First-principles data

formula; symmetry; case; functional; remark; result; experiment
SrBi2S6; P-31m; +1% strain applied along the [1-100] axis; r2SCAN+SOC; -; volume 28.2 Å³/atom; -
Zn4SiGeO8; F-43m; -; r²SCAN; -; "density 5.826 g/cm³; mean distance to the nearest neighbour 1.820 Å; lattice constant a 8.237 Å; mean distance from the Si site to its 4 nearest neighbours 1.666 Å"; -
CrAl3; I4/mmm; -; rSCAN; -; "density of states within about 0.4 eV of the Fermi level 0.296 states/eV per atom; largest spin moment on one atom 2.659 μB"; -
AgAlO2; P6_3/mmc; +1.5% strain applied along the [1-100] axis; r²SCAN; -; "lowest optical phonon at the zone centre (negative if imaginary) 47.53 cm⁻¹; mean lattice thermal conductivity at 300 K 39.70 W/(m K); lattice thermal conductivity across the c axis at 300 K 42.03 W/(m K); lattice thermal conductivity along the c axis at 300 K 35.04 W/(m K); mean lattice thermal conductivity at 300 K with a single isotope of each element 40.22 W/(m K)"; -
MgBe2F6; P-31m; -; PET-MAD-S 1.6+D3(BJ) (machine-learned potential); -; formation energy -3.50 eV/atom; -
post-perovskite MgGeO3; Cmcm; -; r2SCAN+D3(BJ)-ATM; -; "lowest optical phonon at the zone centre (negative if imaginary) 128.5 cm⁻¹; mean electronic relative permittivity 3.636; long-wavelength refractive index (mean over directions) 1.907"; MgGeO3 (phase not stated): refractive index 1.759 (at 589 nm, greatest principal value)
InAuI2; C2/m; +0.5% uniaxial strain along [100]; HSE06; -; "theoretical smallest direct gap 1.988 eV; energy relative to the unstrained cell 0.005 meV/atom; uniaxial stress, positive in tension 0.016 GPa"; -
Co2PtPdSi2; P4mm; -; PBEsol; -; "elastic constant C33 359.6 GPa; elastic constant C44 65.71 GPa; Poisson's ratio (Hill average) 0.357; longitudinal speed of sound in a polycrystal 5.534 km/s; transverse speed of sound in a polycrystal 2.609 km/s; elastic Debye temperature 377.7 K"; -
Al2BAs3; P3m1; +3% equibiaxial strain in (0001), other strain components zero; PBEsol+D3; -; theoretical band gap 0.23 eV; -
NbAgCoNi3; R3m; -; r²SCAN; -; "density of states within about 0.4 eV of the Fermi level 0.828 states/eV per atom; shear modulus (Hill average) 103.7 GPa; Young's modulus (Hill average) 268.9 GPa; highest zone-centre vibration of the computed cell 398.4 cm⁻¹; energy of mixing from NbAgCo4 and NbAgNi4 in the F-43m structure 46.05 meV/atom; Poisson's ratio (Hill average) 0.297"; -
GaAl3P3As; R3m; -; vdW-DF3-opt1; -; volume 21.1 Å³/atom; -
Sc2SiO5; Cmc2_1; -; r2SCAN+rVV10; -; formation energy -3.53 eV/atom; -
MgZn2Se3; P31m; -; r²SCAN; without LO-TO splitting; highest zone-center phonon frequency 298 cm-1; -
ScGaAlN3; P-3m1; -; MS0; -; theoretical smallest direct gap 1.699 eV; -
Mg2Be3S2Se3; R3m; -; PET-OMAD-S (machine-learned potential); -; "shear modulus (Hill average) 26.57 GPa; Young's modulus (Hill average) 70.20 GPa; elastic constant C11 109.2 GPa; elastic constant C12 42.11 GPa; elastic constant C13 35.86 GPa; elastic constant C33 146.0 GPa"; -
NaLi2LaSb2; P-3m1; -; r²SCAN; -; formation energy -1.02 eV/atom; -